Computed values

[MS0] Rb4SSe (space group P4/mmm), (101)-oriented surface, t_film = 4.5 Å: EA = 0.93 eV
[r²SCAN+SOC] SrPbSe2 (space group P4/mmm), (110)-oriented surface, t_film = 9.2 Å: EA = 3.87 eV
[DFT (PBEsol)] Ca2BN2Cl (space group Pnma), (001)-oriented surface, t_film = 9.0 Å: EA = 2.83 eV
[LAK] PbO (space group Pnma), sheet, 2 layers: EA = 2.15 eV
[HSE06 hybrid DFT] LaHfSbO6 (space group P312), (11-20) surface, 5.4 Å film: EA = 3.46 eV
[r²SCAN+D3(BJ)-ATM] ScCuOS (space group P4/nmm), (100)-oriented surface, t_film = 10.8 Å (remark: doubtful: the cells may differ in a second way, such as a distortion that only some of them made, so their differences needn't come from the stated change): EA = 2.41 eV
[SCAN] low cristobalite (silica), (001)-oriented surface, t_film = 12.3 Å: EA = 4.06 eV; vs observed: SiO2 (amorphous): electron affinity = 0.9 eV (300 K, approximate)
[r2SCAN meta-GGA] Ca2AlBiO6 (space group P21/c), (010) surface, 8.4 Å film: EA = 5.21 eV
[MS0] PbClI (space group P3m1), nanosheet, number of layers: 2 (remark: doubtful): EA = 3.64 eV
[HSE06 hybrid DFT] La3NTeSe (space group P21/m), (110) surface, 3.8 Å film: EA = 2.54 eV
[DFT (PBEsol)] Cs3K2AuAs2, (11-20) film, about 9 Å thick (on the ordered crystal's own axes), with Cu for the outermost Au: EA = 2.11 eV
[DFT (PBEsol)] MgCd3S2Te2 (space group Cm), (010)-oriented surface, t_film = 8.7 Å: EA = 3.90 eV